Computed values

CsCd4P3 (P4/mmm) / DFT-r2SCAN / length of lattice vector a 4.441 angstrom / length of lattice vector c 10.71 angstrom